Simulation summary

* CH2CCH2 adsorbate on delta-Ni2Si(100) indexed with b < a < c, Ni termination, precovered with Si at 7.6 nm⁻², 1.05 nm² of surface per periodic cell: rev-vdW-DF2 minimum adsorbate–surface C–Si distance 1.90 Å, minimum adsorbate–surface C–Ni distance 2.06 Å, maximum C–H bond distance in the adsorbate 1.10 Å, r_max(C–C), adsorbate-internal bonds 1.51 Å